Simulation summary

When a C atom (in C4H10AlO4; bonded to 2 O and 2 C) of the adsorbed product of the step O-AlMe(OiPr)* + O3 → O-AlMe(OCMe2-OOOH)* (earlier: AlMe2(OiPr) monomer binds at O-H and loses Me as CH4) on α-cristobalite SiO2(101) with 4.9 single silanols per nm² (coverage 0.61 per nm²) is calculated with PBEsol ΔSCF on r2SCAN+rVV10 geometries (remark: not checked against measurements; the product may have lower forms), the C 1s binding energy shift relative to C bonded to H, O and 2 C in gas-phase AlMe2(OiPr) is 1.33 eV.
When Al substituting for Si at the coincidence interface of Si-terminated CoSi2(111) with Ru(0001) (one solute atom per 0.86 nm², matched at 7:13 surface cells, rotated by 5.2°, Ru strained by 2% and 2%) is calculated with r²SCAN (remark: not checked against measurements; an idealized interface, with no sites tried inside the Ru; the conductor would break within itself first), the free-surface segregation energy from a substitutional site in bulk CoSi2 (negative if bound) (solute on the Ru fracture surface) is 1.42 eV.